{"formula": "4H-SiC(0001), with one OH on each top Si atom", "case": "band of the rock of CH3 bonded to Si (mixed with the antisymmetric Si-C stretch of CH3 bonded to Si; the 2nd highest in wavenumber of 3 such; 2 modes per cell) at the reacting site after the step O-H* + SiMe3(NMe2) → O-SiMe3* + HNMe2, 1.0 nm² cell", "xc": "r2SCAN+rVV10", "remark": "an idealized termination; the product may have lower forms", "intensity-weighted mean harmonic frequency [1/cm]": 770, "ω_harm (D in place of H) [1/cm]": 630}